the SnS-type GeS monolayer (biaxially strained by -1%, homogeneous polarization reversal with the lattice clamped) was studied in DFT-r2SCAN (remark: not checked against measurements), where its switching energy barrier equals 655.05 meV per 4-atom cell.
Within DFT-r2SCAN, a Zn atom (bonded to 4 O; 3.48 Å from the defect) at an O vacancy (charge +2; the missing O was bonded to 1 Ga and 2 Zn; nearest metals Zn at 2.3 Å, Zn at 3.0 Å, Ga at 3.4 Å, Zn at 3.5 Å and Ga at 3.6 Å) in non-crystalline InGaZnO4 (remark: not checked against measurements; a learned potential made the glass; includes a lasting rearrangement of the glass; without the cell's charged background, about 0.2 eV higher per unit of positive charge; with the core hole its sign may differ) is found to have an initial-state chemical shift of the Zn 1s binding energy from its mean in the defect-free film of -0.24 eV and a defect-induced initial-state shift in the Zn 1s binding energy of the same atom of -0.51 eV.
Ge diffusing by the vacancy mechanism in Ti2N (dititanium nitride) (space group P42/mnm, No. 136) (substituting for Ti, as a complex with a vacant Ti site) was studied in RPBE on r2SCAN geometries (remark: not checked against measurements; activation energies built on it missed their lab check), where its migration barrier E_m (∥ [001]) equals 2.61 eV, its upper bound on the barrier to 3D long-range migration, E_m equals 2.91 eV and its highest saddle-point energy for solute jumps, relative to the most stable solute–vacancy pair equals 1.07 eV.
Within DFT-HSE06, Zr on Mg's site in MgZn7Se8 (space group F-43m) (an ordered alloy) (remark: less sure for a partly filled d or f shell; the host's gap may be too narrow) is found to have an ε(2+/+) − E_v of 1.43 eV, an E_c − ε(2+/+) of 1.07 eV, an ε(+/0) − E_v of 2.37 eV and an E_c − ε(+/0) of 0.12 eV.
polar orthorhombic ZrO2 (space group 29) with cation-site Ca at 3.12% and compensating O vacancies on 1.56% of the O sublattice ((111) film, ε_xx = ε_yy = +1%, single SQS cell (Zr31CaO63)) was studied in r2SCAN+rVV10 (remark: not checked against measurements), where its a lattice parameter equals 5.296 Å, its b lattice parameter equals 5.087 Å and its lattice constant c equals 5.117 Å.
the reaction WOI* → WO* + I* on Si-terminated tetragonal WSi2(112) was studied in optB88-vdW//rev-vdW-DF2 (remark: the same calculation in rev-vdW-DF2 missed its lab check; the surface itself rearranges), where its activation energy from the adsorbed reactant equals 0.58 eV.
anatase-type TiO2 with Ti-site co-doping by 1 Sc and 1 Sb per 8 formula units (energetically preferred among sampled configurations, mechanically free) was studied in r2SCAN+rVV10 (remark: this method missed its lab check; these methods wrongly put other TiO2 phases below rutile), where its energy relative to rutile equals 46.4 meV per formula unit.
the formation of Rh(CH2CHCH2)2(N(CH3)2) and SiH3CH2CHCH2 from Rh(CH2CHCH2)3 and SiH3N(CH3)2 by gas-phase ligand exchange was studied in ωB97M-V//ωB97X-D3(BJ) (remark: not checked against measurements), where its enthalpy change from reactants to products at 298 K equals 130.4 kJ mol⁻¹, its Gibbs free energy change for the reaction at 100 °C and 1 bar equals 123.3 kJ mol⁻¹, its Gibbs free energy change for the reaction at 200 °C and 1 bar equals 121.9 kJ mol⁻¹, its Gibbs free energy change for the reaction at 300 °C and 1 bar equals 120.5 kJ mol⁻¹ and its Gibbs free energy change for the reaction at 400 °C and 1 bar equals 119.3 kJ mol⁻¹.
one W atom adsorbed on 4% biaxially tensile-strained free-standing pristine graphene was studied in r2SCAN+rVV10 (remark: not checked against measurements; assumes that the spin changes freely), where its permeation barrier across the sheet, referenced to the landing site equals 3.64 eV.
Within rev-vdW-DF2, SiCl2 adsorbed on bare W(110) (coverage 0.88 per nm², intact) (remark: at best metastable, as a reacted form is lower in r2SCAN+rVV10) is found to have a d_min(Si_ads-W_surf) of 2.43 Å.
A surface Mo atom (bonded to 10 Mo, and to C and S of the adsorbate; 0.1 Å above the adsorbate-free surface's top heavy atom) beside reacted COS (split into CO (on Mo) and S (on Mo)) on bare Mo(110) slab (coverage = 0.89/nm2) was studied in r2SCAN on r2SCAN+rVV10 geometries (remark: other products may be lower), where its net Bader charge of the molybdenum atom in the ground state equals 0.29 e and its Bader atomic charge q(Mo) in the core-hole final state, hole charge counted equals -0.14 e.
N interstitial migration in Cu (copper) (space group Fm-3m, No. 225) was studied in r2SCAN + harmonic transition-state theory (remark: this method missed its lab check on diffusivities), where its log10 of the diffusion coefficient in m²/s at 100 °C equals -20.4, its log10 of the diffusion coefficient in m²/s at 400 °C equals -13.8, its log10 of the diffusion coefficient in m²/s at 800 °C equals -10.7, its apparent activation energy of the diffusion coefficient at 400 °C equals 1.11 eV and its log10 of the diffusion pre-exponential factor D_0 (m²/s) at 400 °C equals -5.5.